Simulation summary

monoclinic HfAs8O18 (C2/c), N-for-O substitution, 8f (0.05, 0.46, 0.15) by HSE06 -> trap level Et − Ev (1+/0) 1.41 eV, trap depth Ec − Et (1+/0) 3.73 eV, trap level Et − Ev (0/1−) 1.62 eV, trap depth Ec − Et (0/1−) 3.52 eV
Zn2SeS (P-4m2), S on Zn's site by r2SCAN with HSE06 band edges -> trap level Et − Ev (2+/1+) 0.00 eV, trap depth Ec − Et (2+/1+) 2.76 eV, trap level Et − Ev (1+/0) 0.47 eV, trap depth Ec − Et (1+/0) 2.28 eV, trap level Et − Ev (0/1−) 1.69 eV, trap depth Ec − Et (0/1−) 1.07 eV